DFT results

## NH2-functionalized α-cristobalite SiO2(101) (4.9 groups/nm²), surface Si atom (bonded to 4 O; 3.0 Å below the surface's top heavy atom; one of 4 alike)
r2SCAN ΔSCF on r2SCAN+rVV10 geometries results
remark: its lab check passed, but had no case like this; one of several forms of this termination; the surface is metastable, as it has a lower form
Si 2p3/2 binding energy (referenced to the vacuum level, calibrated to one measured line): 106.97 eV

## Si(100)-(2×1):H with H–Si–Si–H dimers, Si atom (in C5H13O2Si; bonded to 2 O and C, and to Si of the surface) of the adsorbed product of the step Si-H* + Si(nPr)(OMe)3 → Si-Si(nPr)(OMe)2* + MeOH, surface concentration Γ = 0.85 nm⁻²
PBEsol ΔSCF on r2SCAN+rVV10 geometries results
remark: its lab check passed, but had no case like this; the product may have lower forms
EB(Si 2p3/2) (adsorbate-free surface E_vac = 0, calibrated to one experimental line): 105.45 eV
Si 2p3/2 chemical shift referenced to the substrate's own Si 2p3/2 line: 1.46 eV

## bare NiSi(010), in the setting Pnma, whose b is the shortest axis, surface Si atom (bonded to 4 Ni and Si, and to Si of the adsorbate; 0.2 Å above the adsorbate-free surface's top heavy atom) beside intact adsorbed SiH2I2, coverage 0.89 per nm²
PBEsol ΔSCF on r2SCAN+rVV10 geometries results
remark: its lab check passed, but had no case like this; the thin slab distorts; the surface is metastable, as it has a lower form; partly dissociated, with a bond stretched by over 18%; at best metastable, as a reacted form is lower
EB(Si 2p3/2) (EF = 0, calibrated to one experimental line): 99.47 eV
Si 2p3/2 chemical shift referenced to the substrate's own Si 2p3/2 line: -0.29 eV